crystal; case; method; remark; result
the aqueous cleavage of the Ta-O bond of TaO(OH)2-OTaO(OH)2 (a cluster model of Ta2O5) by H2O2 (keeping its O-O bond); 3 further explicit waters, etchant at 1 mol/L, a path on which the metal first binds the new group; LC-ωPBE-D3(BJ)/SMD//B3LYP-D4; "this method missed its lab check; includes the metal's uptake of water; the metal may hold too few waters; forms with a further bridge, which can be much lower, were left out"; "Gibbs energy of the reactant complex relative to the separated reactants (25 °C) -69.6 kJ/mol; Gibbs energy of the first transition state relative to the separated reactants (Ta-O forms, 25 °C) -50.8 kJ/mol; Gibbs energy of the first intermediate relative to the separated reactants (with the bond whole and a new group other than water on the metal, 25 °C) -53.3 kJ/mol; Gibbs energy of the second intermediate relative to the separated reactants (with the bond whole and a new group other than water on the metal, 25 °C) -75.6 kJ/mol; Gibbs energy of the third transition state relative to the separated reactants (Ta-O forms and H transfer, 25 °C) -49.8 kJ/mol; Gibbs energy of the third intermediate relative to the separated reactants (with the bond whole and a new group other than water on the metal, 25 °C) -104.4 kJ/mol"
the aqueous cleavage of the Si-C bond of Si(OH)3-CH=CH2 (a cluster model of a low-k film, as made or after a plasma) by water; 3 further explicit waters, in pure water, direct path with no adduct; ωB97M-V/C-PCM//B3LYP-D4; this method missed its lab check; "Gibbs energy of the reactant complex relative to the separated reactants (25 °C) 13.0 kJ/mol; Gibbs energy of the transition state relative to the separated reactants (Si-O forms, Si-C breaks and 4 H transfers, 25 °C) 172.7 kJ/mol; Gibbs energy of the product complex relative to the separated reactants (25 °C) -78.0 kJ/mol"
aqueous cleavage of the Ge-O bond of Ge(GeH3)3-OH (a cluster model of germanium) by HF2⁻; 3 further explicit waters, etchant at 1 mol/L, associative path; ωB97M-V/C-PCM//B3LYP-D4; this method missed its lab check; "Gibbs energy of the reactant complex relative to the separated reactants (25 °C) 22.8 kJ/mol; Gibbs energy of the first transition state relative to the separated reactants (Ge-F forms and 2 H transfers, 25 °C) 61.0 kJ/mol; Gibbs energy of the first intermediate relative to the separated reactants (adduct, 25 °C) 25.3 kJ/mol; Gibbs energy of the second transition state relative to the separated reactants (H transfer, 25 °C) 45.6 kJ/mol; Gibbs energy of the second intermediate relative to the separated reactants (adduct, 25 °C) 37.7 kJ/mol; Gibbs energy of the third transition state relative to the separated reactants (Ge-O breaks and 2 H transfers, 25 °C) 58.9 kJ/mol"
Si-O hydrolysis aided by F⁻ (aqueous, SiO₂ modeled as the cluster Si(OH)₂F-OSiH₃); 3 further explicit waters, etchant at 1 mol/L, associative path; ωB97M-V/SMD//B3LYP-D4; this method missed its lab check; "Gibbs energy of the reactant complex relative to the separated reactants (25 °C) 2.0 kJ/mol; Gibbs energy of the first transition state relative to the separated reactants (Si-O forms, 25 °C) 31.4 kJ/mol; Gibbs energy of the first intermediate relative to the separated reactants (adduct, 25 °C) 30.7 kJ/mol; Gibbs energy of the second intermediate relative to the separated reactants (adduct, 25 °C) 34.6 kJ/mol; Gibbs energy of the third transition state relative to the separated reactants (Si-O breaks and H transfer, 25 °C) 39.2 kJ/mol; Gibbs energy of the product complex relative to the separated reactants (25 °C) 15.9 kJ/mol"
wet-etch step in which aqueous F⁻ breaks the Si(OH)F-Si bond on a Si(100)-like edge of the H-capped Si10 cage; 3 further explicit waters, etchant at 1 mol/L, associative path; PBE0-D3(BJ)/SMD//B3LYP-D4; this method missed its lab check; "Gibbs energy of the reactant complex relative to the separated reactants (25 °C) 12.4 kJ/mol; Gibbs energy of the first intermediate relative to the separated reactants (adduct, 25 °C) 11.8 kJ/mol; Gibbs energy of the second intermediate relative to the separated reactants (with the bond broken and a new group on the center, 25 °C) 22.7 kJ/mol; Gibbs energy of the third transition state relative to the separated reactants (H transfer, 25 °C) 24.2 kJ/mol; Gibbs energy of the product complex relative to the separated reactants (25 °C) -64.8 kJ/mol"
In(OH)₂(H₂O)-AsH₂ + Cl₂ reaction in water (In–As bond oxidation, cluster model of InAs); 3 further explicit waters, etchant at 1 mol/L, multistep oxidation; ωB97M-V/C-PCM//B3LYP-D4; "this method missed its lab check; includes the metal's uptake of water; the metal may hold too few waters"; "Gibbs energy of the reactant complex relative to the separated reactants (25 °C) -8.1 kJ/mol; Gibbs energy of the first transition state relative to the separated reactants (In-Cl forms, As-Cl forms and Cl-Cl breaks, 25 °C) 26.6 kJ/mol; Gibbs energy of the intermediate relative to the separated reactants (with the bond whole and a new group other than water on the metal after the oxidant has split, 25 °C) -243.5 kJ/mol; Gibbs energy of the second transition state relative to the separated reactants (In-As breaks and 3 H transfers, 25 °C) -225.6 kJ/mol; Gibbs energy of the product complex relative to the separated reactants (25 °C) -326.4 kJ/mol"
aqueous cleavage of the Si-C bond of SiF-CH2 at a corner of the cage Si4(CH2)6, whose other corners bear H (a cluster model of SiC) by HF; 3 further explicit waters, etchant at 1 mol/L, associative path; PBE0-D3(BJ)/SMD//B3LYP-D4; this method missed its lab check; "Gibbs energy of the reactant complex relative to the separated reactants (25 °C) 27.4 kJ/mol; Gibbs energy of the intermediate relative to the separated reactants (adduct, 25 °C) 132.6 kJ/mol; Gibbs energy of the second transition state relative to the separated reactants (Si-C breaks and 2 H transfers, 25 °C) 174.4 kJ/mol; Gibbs energy of the product complex relative to the separated reactants (25 °C) -49.5 kJ/mol"
neutral hydrolysis of the Ge–H bond of SiGe in aqueous media (cluster model: GeH(SiH₃)F–H); 3 further explicit waters, in pure water, associative path; PBE0-D3(BJ)/SMD//B3LYP-D4; this method missed its lab check; "Gibbs energy of the reactant complex relative to the separated reactants (25 °C) 19.0 kJ/mol; Gibbs energy of the intermediate relative to the separated reactants (adduct, 25 °C) 20.8 kJ/mol; Gibbs energy of the second transition state relative to the separated reactants (Ge-H breaks and 4 H transfers, 25 °C) 123.9 kJ/mol; Gibbs energy of the product complex relative to the separated reactants (25 °C) 7.8 kJ/mol"
Si–Ge oxidation reaction between HO₂⁻ and the SiH(OH)₂–GeH₃ molecular cluster model of SiGe in aqueous solution; 3 further explicit waters, etchant at 1 mol/L, multistep oxidation; ωB97M-V/SMD//B3LYP-D4; this method missed its lab check; "Gibbs energy of the reactant complex relative to the separated reactants (25 °C) -13.2 kJ/mol; Gibbs energy of the first transition state relative to the separated reactants (Si-O forms, 25 °C) 16.3 kJ/mol; Gibbs energy of the intermediate relative to the separated reactants (adduct, 25 °C) -3.1 kJ/mol; Gibbs energy of the second transition state relative to the separated reactants (Ge-O forms, Si-Ge breaks, O-O breaks and H transfer, 25 °C) 14.8 kJ/mol; Gibbs energy of the product complex relative to the separated reactants (25 °C) -484.9 kJ/mol"
NH₃-assisted hydrolysis of the Si–O bond in the SiO₂ cluster model Si(OSiH₃)₂(OH)-OSiH₃ in aqueous solution; 3 further explicit waters, etchant at 1 mol/L, associative path; ωB97M-V/C-PCM//B3LYP-D4; this method missed its lab check; "Gibbs energy of the reactant complex relative to the separated reactants (25 °C) 21.8 kJ/mol; Gibbs energy of the first transition state relative to the separated reactants (Si-O forms and H transfer, 25 °C) 62.6 kJ/mol; Gibbs energy of the intermediate relative to the separated reactants (adduct, 25 °C) 38.8 kJ/mol; Gibbs energy of the second transition state relative to the separated reactants (Si-O breaks, 25 °C) 60.7 kJ/mol; Gibbs energy of the product complex relative to the separated reactants (25 °C) 28.4 kJ/mol"
the aqueous cleavage of the Si-Br bond of SiH2(SiH3)-Br (a cluster model of silicon after a halogen's etch) by water; 3 further explicit waters, in pure water, associative path; ωB97M-V/C-PCM//B3LYP-D4; this method missed its lab check; "Gibbs energy of the reactant complex relative to the separated reactants (25 °C) 28.2 kJ/mol; Gibbs energy of the intermediate relative to the separated reactants (adduct, 25 °C) 4.9 kJ/mol; Gibbs energy of the product complex relative to the separated reactants (25 °C) -10.4 kJ/mol"
the aqueous cleavage of the Ge-Ge bond of Ge(GeH3)2F-GeH3 (a cluster model of germanium) by F⁻; 3 further explicit waters, etchant at 1 mol/L, associative path; r2SCAN-D4/SMD//B3LYP-D4; this method missed its lab check; "Gibbs energy of the reactant complex relative to the separated reactants (25 °C) 31.5 kJ/mol; Gibbs energy of the first intermediate relative to the separated reactants (adduct, 25 °C) 14.2 kJ/mol; Gibbs energy of the second intermediate relative to the separated reactants (with the bond broken and a new group on the center, 25 °C) 115.1 kJ/mol; Gibbs energy of the third transition state relative to the separated reactants (H transfer, 25 °C) 116.8 kJ/mol; Gibbs energy of the product complex relative to the separated reactants (25 °C) 25.9 kJ/mol"
aqueous-phase scission of the silicon–oxygen bond in Si(OSiH₃)F₂-OSiH₃ (a molecular model for SiO₂) by the NH₂O⁻ ion; 3 further explicit waters, etchant at 1 mol/L, associative path; PBE0-D3(BJ)/SMD//B3LYP-D4; this method missed its lab check; "Gibbs energy of the reactant complex relative to the separated reactants (25 °C) 30.4 kJ/mol; Gibbs energy of the first transition state relative to the separated reactants (Si-O forms and H transfer, 25 °C) 33.7 kJ/mol; Gibbs energy of the first intermediate relative to the separated reactants (adduct, 25 °C) -52.3 kJ/mol; Gibbs energy of the second transition state relative to the separated reactants (Si-O forms, 25 °C) -5.9 kJ/mol; Gibbs energy of the second intermediate relative to the separated reactants (adduct, 25 °C) -27.7 kJ/mol; Gibbs energy of the third transition state relative to the separated reactants (Si-O breaks, 25 °C) 14.0 kJ/mol"
the aqueous cleavage of the Si-O bond of Si(CH3)3-OSiH3 (a cluster model of a low-k organosilicate) by H2SO4; 3 further explicit waters, etchant at 1 mol/L, its parts already together, direct path with no adduct; ωB97M-V/C-PCM//B3LYP-D4; this method missed its lab check; "Gibbs energy of the reactant complex relative to the separated reactants (25 °C) 27.1 kJ/mol; Gibbs energy of the transition state relative to the separated reactants (Si-O forms, Si-O breaks and 2 H transfers, 25 °C) 85.3 kJ/mol; Gibbs energy of the product complex relative to the separated reactants (25 °C) 26.5 kJ/mol"
scission of the Si-N bond of Si(NH₂)₃-NHSiH₃ (a Si3N4 model cluster) by NH₂O⁻ in aqueous solution; 3 further explicit waters, etchant at 1 mol/L, associative path; r2SCAN-D4/SMD//B3LYP-D4; this method missed its lab check; "Gibbs energy of the reactant complex relative to the separated reactants (25 °C) 11.7 kJ/mol; Gibbs energy of the first transition state relative to the separated reactants (Si-O forms, 25 °C) 43.2 kJ/mol; Gibbs energy of the first intermediate relative to the separated reactants (adduct, 25 °C) 26.8 kJ/mol; Gibbs energy of the second transition state relative to the separated reactants (H transfer, 25 °C) 49.7 kJ/mol; Gibbs energy of the second intermediate relative to the separated reactants (adduct, 25 °C) 56.7 kJ/mol; Gibbs energy of the product complex relative to the separated reactants (25 °C) -0.7 kJ/mol"
rupture of the Si–N bond of SiF₃-NHSiH₃ (a model cluster for silicon nitride) by a water molecule with the aid of the F⁻ anion in aqueous solution; 3 further explicit waters, etchant at 1 mol/L, associative path; ωB97M-V/SMD//B3LYP-D4; this method missed its lab check; "Gibbs energy of the reactant complex relative to the separated reactants (25 °C) 17.3 kJ/mol; Gibbs energy of the first transition state relative to the separated reactants (Si-F forms, 25 °C) 21.5 kJ/mol; Gibbs energy of the first intermediate relative to the separated reactants (adduct, 25 °C) -33.7 kJ/mol; Gibbs energy of the second transition state relative to the separated reactants (Si-O forms, 25 °C) -6.2 kJ/mol; Gibbs energy of the second intermediate relative to the separated reactants (adduct, 25 °C) -8.3 kJ/mol; Gibbs energy of the third transition state relative to the separated reactants (2 H transfers, 25 °C) 8.1 kJ/mol"
aqueous cleavage of the Si-Cl bond of Si(OSiH3)(OH)2-Cl (a cluster model of SiO2 with leftover Cl) by F⁻; 3 further explicit waters, etchant at 1 mol/L, associative path; ωB97M-V/C-PCM//B3LYP-D4; this method missed its lab check; "Gibbs energy of the reactant complex relative to the separated reactants (25 °C) -0.7 kJ/mol; Gibbs energy of the first transition state relative to the separated reactants (Si-F forms, 25 °C) 16.3 kJ/mol; Gibbs energy of the intermediate relative to the separated reactants (adduct, 25 °C) -19.1 kJ/mol; Gibbs energy of the second transition state relative to the separated reactants (Si-Cl breaks, 25 °C) -21.7 kJ/mol; Gibbs energy of the product complex relative to the separated reactants (25 °C) -81.9 kJ/mol"
Al silicate Al-O scission by H₂O₂(aq) (cluster model Al(OH)₂(H₂O)-OSi(OH)₃, no O-O scission); 3 further explicit waters, etchant at 1 mol/L, a path on which the metal first binds the new group; ωB97M-V/SMD//B3LYP-D4; "this method missed its lab check; includes the metal's uptake of water; the metal may hold too few waters; forms with a further bridge, which can be much lower, were left out"; "Gibbs energy of the reactant complex relative to the separated reactants (25 °C) -7.7 kJ/mol; Gibbs energy of the first transition state relative to the separated reactants (Al-O forms, 25 °C) 3.5 kJ/mol; Gibbs energy of the first intermediate relative to the separated reactants (with the bond whole and a new group other than water on the metal, 25 °C) 2.0 kJ/mol; Gibbs energy of the second transition state relative to the separated reactants (H transfer, 25 °C) 18.0 kJ/mol; Gibbs energy of the second intermediate relative to the separated reactants (with the bond whole and a new group other than water on the metal, 25 °C) 5.7 kJ/mol; Gibbs energy of the third transition state relative to the separated reactants (H transfer, 25 °C) 39.7 kJ/mol"
In(OH)₂(H₂O)-PH₂ + H₂O₂ reaction in water (In–P bond oxidation, cluster model of InP); 3 further explicit waters, etchant at 1 mol/L, multistep oxidation; LC-ωPBE-D3(BJ)/SMD//B3LYP-D4; "this method missed its lab check; includes the metal's uptake of water; the metal may hold too few waters"; "Gibbs energy of the reactant complex relative to the separated reactants (25 °C) -13.6 kJ/mol; Gibbs energy of the first transition state relative to the separated reactants (P-O forms, O-O breaks and 2 H transfers, 25 °C) 131.4 kJ/mol; Gibbs energy of the first intermediate relative to the separated reactants (with the bond whole and no new group other than water on the metal after the oxidant has split, 25 °C) -309.8 kJ/mol; Gibbs energy of the second intermediate relative to the separated reactants (with the bond whole and no new group other than water on the metal after the oxidant has split, 25 °C) -336.5 kJ/mol; Gibbs energy of the third transition state relative to the separated reactants (In-O forms, 25 °C) -317.9 kJ/mol; Gibbs energy of the third intermediate relative to the separated reactants (with the bond whole and a new group other than water on the metal after the oxidant has split, 25 °C) -337.1 kJ/mol"
the aqueous cleavage of the Si-C bond of Si(OH)3-CH3 (a cluster model of a low-k organosilicate) by two HF; 3 further explicit waters, etchant at 1 mol/L, its parts already together, associative path; LC-ωPBE-D3(BJ)/SMD//B3LYP-D4; this method missed its lab check; "Gibbs energy of the reactant complex relative to the separated reactants (25 °C) 24.5 kJ/mol; Gibbs energy of the first transition state relative to the separated reactants (Si-F forms, 25 °C) 72.2 kJ/mol; Gibbs energy of the intermediate relative to the separated reactants (adduct, 25 °C) 65.5 kJ/mol; Gibbs energy of the second transition state relative to the separated reactants (Si-C breaks and 2 H transfers, 25 °C) 169.6 kJ/mol; Gibbs energy of the product complex relative to the separated reactants (25 °C) -80.5 kJ/mol"
the aqueous cleavage of the Si-N bond of Si(OH)3-NH2 (a cluster model of silicon nitride) by water; 6 further explicit waters, in pure water, associative path; ωB97M-V/C-PCM//B3LYP-D4; this method missed its lab check; "Gibbs energy of the reactant complex relative to the separated reactants (25 °C) 12.9 kJ/mol; Gibbs energy of the first transition state relative to the separated reactants (Si-O forms, 25 °C) 42.4 kJ/mol; Gibbs energy of the first intermediate relative to the separated reactants (adduct, 25 °C) 40.3 kJ/mol; Gibbs energy of the second intermediate relative to the separated reactants (adduct, 25 °C) 52.2 kJ/mol; Gibbs energy of the third intermediate relative to the separated reactants (adduct, 25 °C) -6.9 kJ/mol; Gibbs energy of the fourth transition state relative to the separated reactants (Si-N breaks, 25 °C) 0.9 kJ/mol"
aqueous-phase scission of the tungsten–oxygen bond in WO₂(OH)-OWO₂OH (a molecular model for WO₃) by the OH⁻ ion; no further explicit waters, etchant at 1 mol/L, hydrolysis; ωB97M-V/SMD//B3LYP-D4; "this method missed its lab check; includes the metal's uptake of water; the metal may hold too few waters; with so few waters the separated reactants lie too high, so the etchant seems too reactive; forms with a further bridge, which can be much lower, were left out"; "Gibbs energy of the reactant complex relative to the separated reactants (25 °C) -138.5 kJ/mol; Gibbs energy of the transition state relative to the separated reactants (W-O breaks, 25 °C) -122.2 kJ/mol; Gibbs energy of the product complex relative to the separated reactants (25 °C) -123.9 kJ/mol"
reaction of the F⁻ anion with Ge(OH)₂F–SiH₃ (model compound for SiGe) that cleaves the Ge–Si linkage in water; 3 further explicit waters, etchant at 1 mol/L, associative path; ωB97M-V/SMD//B3LYP-D4; this method missed its lab check; "Gibbs energy of the reactant complex relative to the separated reactants (25 °C) 22.5 kJ/mol; Gibbs energy of the first intermediate relative to the separated reactants (adduct, 25 °C) 3.9 kJ/mol; Gibbs energy of the second transition state relative to the separated reactants (Ge-Si breaks, 25 °C) 155.6 kJ/mol; Gibbs energy of the second intermediate relative to the separated reactants (with the bond broken and a new group on the center, 25 °C) 150.0 kJ/mol; Gibbs energy of the product complex relative to the separated reactants (25 °C) -27.9 kJ/mol"
the aqueous cleavage of the Si-Si bond of SiF3-SiH3 (a cluster model of silicon) by water; 3 further explicit waters, in pure water, associative path; ωB97M-V/C-PCM//B3LYP-D4; this method missed its lab check; "Gibbs energy of the reactant complex relative to the separated reactants (25 °C) 22.0 kJ/mol; Gibbs energy of the first transition state relative to the separated reactants (Si-O forms and H transfer, 25 °C) 54.2 kJ/mol; Gibbs energy of the intermediate relative to the separated reactants (adduct, 25 °C) 32.9 kJ/mol; Gibbs energy of the second transition state relative to the separated reactants (Si-Si breaks and 3 H transfers, 25 °C) 114.6 kJ/mol; Gibbs energy of the product complex relative to the separated reactants (25 °C) -77.9 kJ/mol"
aqueous cleavage of the B-O bond of [B(OH)2F-OSiH3]⁻ (a cluster model of borosilicate glass) by H3PO4; 3 further explicit waters, etchant at 1 mol/L, dissociative path; PBE0-D3(BJ)/SMD//B3LYP-D4; this method missed its lab check; "Gibbs energy of the reactant complex relative to the separated reactants (25 °C) -9.6 kJ/mol; Gibbs energy of the first transition state relative to the separated reactants (B-O breaks and H transfer, 25 °C) 26.9 kJ/mol; Gibbs energy of the intermediate relative to the separated reactants (with the bond broken and nothing in its place, 25 °C) -10.0 kJ/mol; Gibbs energy of the second transition state relative to the separated reactants (B-O forms, 25 °C) 20.6 kJ/mol; Gibbs energy of the product complex relative to the separated reactants (25 °C) -7.0 kJ/mol"
Si–N bond cleavage by HF together with H₃O⁺ in the silicon nitride cluster model Si(OH)₃-NHSiH₃ in aqueous solution; 3 further explicit waters, etchant at 1 mol/L, its parts already together, associative path; ωB97M-V/SMD//B3LYP-D4; this method missed its lab check; "Gibbs energy of the reactant complex relative to the separated reactants (25 °C) 14.8 kJ/mol; Gibbs energy of the first transition state relative to the separated reactants (Si-F forms and H transfer, 25 °C) 27.5 kJ/mol; Gibbs energy of the intermediate relative to the separated reactants (adduct, 25 °C) -19.3 kJ/mol; Gibbs energy of the second transition state relative to the separated reactants (Si-N breaks, 25 °C) -5.8 kJ/mol; Gibbs energy of the product complex relative to the separated reactants (25 °C) -63.9 kJ/mol"
wet-etch step in which aqueous HF₂⁻ cleaves the Si-Si dimer bond of SiH-Si on the H-capped nine-atom Si(100) cage representing silicon; 3 further explicit waters, etchant at 1 mol/L, associative path; ωB97M-V/C-PCM//B3LYP-D4; this method missed its lab check; "Gibbs energy of the reactant complex relative to the separated reactants (25 °C) 37.6 kJ/mol; Gibbs energy of the first transition state relative to the separated reactants (Si-F forms, 25 °C) 72.7 kJ/mol; Gibbs energy of the first intermediate relative to the separated reactants (adduct, 25 °C) 62.5 kJ/mol; Gibbs energy of the second intermediate relative to the separated reactants (with the bond broken and a new group on the center, 25 °C) 70.1 kJ/mol; Gibbs energy of the third transition state relative to the separated reactants (H transfer, 25 °C) 79.6 kJ/mol; Gibbs energy of the product complex relative to the separated reactants (25 °C) -54.2 kJ/mol"
the aqueous cleavage of the Si-N bond of Si(NH2)2(OH)-N(SiH3)2 (a cluster model of silicon nitride) by F⁻; 3 further explicit waters, etchant at 1 mol/L, associative path; ωB97M-V/SMD//B3LYP-D4; this method missed its lab check; "Gibbs energy of the reactant complex relative to the separated reactants (25 °C) 16.5 kJ/mol; Gibbs energy of the first transition state relative to the separated reactants (Si-F forms, 25 °C) 46.4 kJ/mol; Gibbs energy of the intermediate relative to the separated reactants (adduct, 25 °C) 35.6 kJ/mol; Gibbs energy of the second transition state relative to the separated reactants (Si-N breaks, 25 °C) 86.6 kJ/mol; Gibbs energy of the product complex relative to the separated reactants (25 °C) 10.5 kJ/mol"
Si–O bond cleavage in Si(OH)₃-OSi(OH)F₂ (a cluster model of SiO₂) by HF in aqueous solution; 3 further explicit waters, etchant at 1 mol/L, associative path; ωB97M-V/C-PCM//B3LYP-D4; this method missed its lab check; "Gibbs energy of the reactant complex relative to the separated reactants (25 °C) 12.8 kJ/mol; Gibbs energy of the first transition state relative to the separated reactants (Si-F forms and 2 H transfers, 25 °C) 45.8 kJ/mol; Gibbs energy of the intermediate relative to the separated reactants (adduct, 25 °C) 30.3 kJ/mol; Gibbs energy of the second transition state relative to the separated reactants (Si-O breaks and H transfer, 25 °C) 33.3 kJ/mol; Gibbs energy of the product complex relative to the separated reactants (25 °C) 2.6 kJ/mol"
the aqueous cleavage of the Si-Cl bond of SiH(SiH3)2-Cl (a cluster model of silicon after a halogen's etch) by HF; 3 further explicit waters, etchant at 1 mol/L, associative path; ωB97M-V/SMD//B3LYP-D4; this method missed its lab check; "Gibbs energy of the reactant complex relative to the separated reactants (25 °C) 26.6 kJ/mol; Gibbs energy of the first transition state relative to the separated reactants (Si-F forms and 2 H transfers, 25 °C) 32.6 kJ/mol; Gibbs energy of the intermediate relative to the separated reactants (adduct, 25 °C) 2.6 kJ/mol; Gibbs energy of the product complex relative to the separated reactants (25 °C) -7.5 kJ/mol"
the aqueous cleavage of the Ge-O bond of Ge(GeH3)3-OH (a cluster model of germanium) by HCl; 3 further explicit waters, etchant at 1 mol/L, its parts already together, direct path with no adduct; PBE0-D3(BJ)/SMD//B3LYP-D4; this method missed its lab check; "Gibbs energy of the reactant complex relative to the separated reactants (25 °C) 2.9 kJ/mol; Gibbs energy of the transition state relative to the separated reactants (Ge-Cl forms, Ge-O breaks and 2 H transfers, 25 °C) 28.6 kJ/mol; Gibbs energy of the product complex relative to the separated reactants (25 °C) -10.4 kJ/mol"
SiH(SiH₃)₂-H + Cl₂ reaction (aqueous Si-H oxidation, cluster model of Si); 3 further explicit waters, etchant at 1 mol/L, one-step oxidation; ωB97M-V/C-PCM//B3LYP-D4; this method missed its lab check; "Gibbs energy of the reactant complex relative to the separated reactants (25 °C) 35.3 kJ/mol; Gibbs energy of the transition state relative to the separated reactants (Si-O forms, H-Cl forms, Si-H breaks, Cl-Cl breaks and 2 H transfers, 25 °C) 58.9 kJ/mol; Gibbs energy of the product complex relative to the separated reactants (25 °C) -278.1 kJ/mol"